Calculated properties

B3LYP-D4/C-PCM with no outer waters run on aqueous [Zr(C6H12NO3)(OH)(H2O)], distorted octahedral, singlet, ligand bound by 3 alcohol O and 1 amine N; ligand, in any protonation state: triethanolamine finished: bond length from Zr to the ligand's alcohol O = 2.034 Å, Zr-N(amino) bond length = 2.571 Å, Zr–OOH distance = 2.021 Å, zirconium–water bond length = 2.385 Å